Simulation summary

| formula | space group | system | method | remark | result |
|---|---|---|---|---|---|
| Sn substituting for Ru in amorphous Ru50Zr50 | - | arithmetic mean over sites | PBEsol on r2SCAN geometries | not checked against measurements; a learned potential made the glass; some hops differ from the host atom's; sites were chosen for an easy hop of the host's atom | attractive interaction energy with a neighbouring Ru vacancy (negative if repulsive) 0.08 eV |
| pristine Cu(100) | - | ordered monolayer of the carboxylic acid C12H22O2 (R-COOH → RCOO* + ½ H2, R = undec-10-enyl), 5.26 × 10¹⁴ molecules/cm², 2 per cell | r2SCAN+rVV10 on rev-vdW-DF2 geometries | this kind of calculation missed its lab check; such changes were mostly too negative | WF shift vs. uncoated substrate -0.59 eV |
| hydroxylated monoclinic ZrO2(-111), with 2.3 terminal OH, 2.3 bridging OH and 2.3 H2O per nm² | - | reaction O-H* + WF6 → O-WF5* + HF (first ligand exchange), slab area 1.33 nm² per cell | HSE06-D3(BJ)//r2SCAN+rVV10 | - | theoretical thin-slab Eg including surface states prior to reaction 5.58 eV; highest occupied orbital energy E_HOMO of the unreacted slab (vacuum level at zero) -7.37 eV; position of the initial slab's lowest empty electronic state relative to E_vac -1.79 eV; theoretical E_gap (thin slab, incl. surface states, after reaction, any gas product removed) 4.34 eV; energy of the slab's highest occupied state with respect to vacuum after reaction and desorption of any gaseous byproduct -8.02 eV; slab LUMO energy relative to vacuum after the reaction step (any gaseous product removed) -3.68 eV |
| silicon-rich hydrogenated amorphous silicon nitride (SiN:H) with 13% H (modelled as Si52N56H16) | - | one He atom, at one cell's bottleneck, in a ring of 5 Si and 5 N atoms, centred 1.08 Å from the nearest atom of the undisturbed glass, closest contact He to H 1.72 Å | r2SCAN+rVV10 | not checked against measurements; the glass is a bond-switching model | permeation activation energy EP (maximum along the most favorable pathway through the glass, measured from the free gas) 1.70 eV; activation energy for diffusion, from the most stable site to the top of the easiest path through the glass 1.70 eV; zero-point energy correction to the permeation barrier 0.08 eV |
| Si2CN4 | Aea2 | interstitial Mn | r2SCAN | - | QTAIM charge of the Mn atom with the defect in the +2 charge state 1.45 e; QTAIM charge of the Mn atom with the defect in the +1 charge state 1.31 e; QTAIM charge of the Mn atom with the defect in the 0 charge state 1.19 e; QTAIM charge of the Mn atom with the defect in the -1 charge state 1.14 e; QTAIM charge of the Mn atom with the defect in the -2 charge state 1.19 e |
| heavily phosphorus-doped ZnO (P63mc, 2.78% of the zinc replaced, 1.2×10²¹ dopant atoms/cm³) | - | periodic neutral doping, host r2SCAN lattice, single mirror plane at the site, without spin-orbit coupling | TASK on r2SCAN geometries | not checked against measurements; another form is close in energy, and other methods may prefer it | EF − EC (rigid-band approximation, undoped host at the same electron concentration) 1.139 eV; rigid-band DOS at EF of the host at the same n-type carrier concentration 2e+21 per eV per cm³ |
| amorphous InGaZnO4 with a surface OH density of 6.9 nm⁻² | - | band of the umbrella of CH3 bonded to C (3 modes per cell) at the reacting site before the step O-SiH2(NHtBu)* + H2O → O-SiH2(OH)* + tBuNH2 (earlier: SiH2(NHtBu)2 binds at O-H and loses NHtBu as tBuNH2), supercell cross-section 1.2 nm² | r2SCAN+rVV10 | not checked against measurements; one small patch, and a learned potential made the glass | IR band intensity per simulation cell (electric field along the surface normal) 12 km/mol |
| activated complex for hydrogen diffusion into the (210) face of TiSi terminated by silicon and titanium | - | axes b < c < a, the most weakly bound atom of an adsorbed layer of 10.3 H atoms/nm² (10 per cell), with the others left on the surface, between its most stable site on the surface and that up to 2.15 Å deep | rev-vdW-DF2 | the saddle leads to a state with another adatom moved | largest atomic displacement in the host lattice caused by all the cell's hydrogen atoms together 0.31 Å; host-lattice strain energy per cell due to all H atoms 0.89 eV |
| Mg monomer at an A step (square microfacet) on Co(0001) | - | - | transition-state theory on RPBE | the same calculation in r2SCAN+rVV10 missed its lab check on barriers | rate constant k(25 °C) per path for descent of the step by hopping 6500 s⁻¹; rate constant k(100 °C) per path for descent of the step by hopping 330000 s⁻¹; rate constant k(250 °C) per path for descent of the step by hopping 3e+07 s⁻¹; rate constant k(400 °C) per path for descent of the step by hopping 3.6e+08 s⁻¹ |
| organosilicate glass (SiCOH) with one methyl group to each Si (modelled as Si22C22O33H66) | - | reaction Si-CH3 + CH3OH → Si-OCH3 + CH4 of one molecule with one Si-CH3 bond, at one 1.84 Å bond picked as typical, with the attacked Si bonded to 3 O and 1 C, and the leaving C to 3 H and 1 Si at angles of 110°, 111° and 112° to the bond | r2SCAN+rVV10 | not checked against measurements; the glass is a bond-switching model | reactant complex energy with respect to the isolated molecule and the empty glass -0.08 eV |
| wurtzite GaN | P63mc | Mn on Ga's site next to interstitial F, charge 0, spin 3/2, about Cs symmetry, nucleus: Ga with 4 N at 1.94 to 1.98 Å, 3.22 Å from the atom with the most spin, mean of 2 alike | r2SCAN on HSE06 geometries | the isotropic part lacks core polarization; in a test radical the isotropic part was over 25% off the all-electron value | gallium-69 contact hyperfine constant 21.7 MHz; axial hyperfine coupling constant b of ⁶⁹Ga (with A∥ = a + 2b) 1.30 MHz |
| cubic GaP | - | Nb on the Ga site, spin-polarized, total moment 1 μB at charge state +1 and 2 μB at charge state 0 | HISS | such values missed their lab check | full width at half maximum of the emission band at 0 K for electron capture at charge +1 0.16 eV; luminescence band width at 0 K for capture of a hole by the defect with charge 0 0.15 eV |
| threefold-coordinated Si atom (Si_2O≡Si•) near the interface of La-doped HfO2/SiO2 on Si(001) | - | 0.4 Å into the Si from interface 4, the lower (001) face of Si against SiO2, total charge 0, reaction: Si• + H2 → Si-H + H | r2SCAN | one path at one site in one model; the same calculation in HSE06 missed its lab check | energy of the separated products relative to the separated reactants 1.00 eV |
| monoclinic HfO2 | P21/c | Al on Hf's site next to interstitial Li, charge 0 | r2SCAN | such values missed their lab check, which had only other elements | initial-state Hf 4f core-level binding energy shift relative to the pristine crystal for an atom 3.1 Å from the defect center -0.12 eV; initial-state Hf 4f core-level binding energy shift relative to the pristine crystal for an atom 3.3 Å from the defect center 0.11 eV; initial-state Hf 4f core-level binding energy shift relative to the pristine crystal for an atom 3.4 Å from the defect center -0.24 eV; initial-state ΔEB(Hf 4f), defective minus perfect crystal, for a single atom 3.5 Å from the defect centre (lower signed value of 2 site types there) 0.06 eV; initial-state ΔEB(Hf 4f) w.r.t. perfect crystal (one atom at r = 3.5 Å from defect center, higher-valued of 2 site types at this r) 0.20 eV; initial-state Hf 4f core-level binding energy shift relative to the pristine crystal for an atom 3.8 Å from the defect center 0.09 eV |
| HfZrO4 | Pc | Al on the Zr site complexed with W on the Hf site, polar orthorhombic phase, Hf and Zr in alternate (001) planes, charge -2, spin 3/2, about C1 symmetry, nucleus: O with 1 Hf at 2.03 Å and 2 Zr at 2.03 to 2.14 Å, 2.89 Å from the atom with the most spin | HSE06 | - | smallest-magnitude principal value of the ¹⁷O hyperfine tensor -6.25 MHz; intermediate-magnitude principal value of the ¹⁷O hyperfine tensor -6.28 MHz; ¹⁷O A-tensor eigenvalue of largest magnitude -8.73 MHz; A_iso^core(¹⁷O) 0.34 MHz |
| amorphous 2:1:2 indium-gallium-zinc oxide | - | O atom (bonded to 1 Ga and 3 Zn; 2.92 Å from the defect) at an O vacancy (charge +2; the missing O was bonded to 3 In and 1 Zn; nearest metals Zn at 2.0 Å, In at 2.2 Å, In at 2.6 Å, Zn at 2.8 Å and In at 3.2 Å) | LAK on r2SCAN geometries | such values missed their lab check; a learned potential made the glass | ¹⁷O quadrupolar coupling constant C_Q 2.10 MHz |